{"formula": "Ga6AsP2Sb3", "sg": "C2/m", "xc": "r2SCAN", "formation energy [eV per atom]": 0.01}